{"compound": "amorphous HfO₂ with 6.7 OH/nm²", "system": "MoO2Cl2 adsorbed on a full inhibitor layer of bis(dimethylamino)dimethylsilane (bound by SiMe2(NMe2)2 + H* → SiC4H12N* + C2H7N; 1.7 per nm²), surface cell area 1.19 nm²", "method": "transition-state theory on rev-vdW-DF2//r2SCAN+rVV10", "remark": "not checked against measurements; one patch of a glass that a learned potential made; with estimated vibrations", "Arrhenius activation energy of molecular desorption (400 °C) [eV]": 1.30, "log10 of the rate constant of molecular desorption in s⁻¹ (250 °C)": 5.4, "log10 of the rate constant of molecular desorption in s⁻¹ (400 °C)": 8.2, "log10 of the rate constant of molecular desorption in s⁻¹ (550 °C)": 9.9}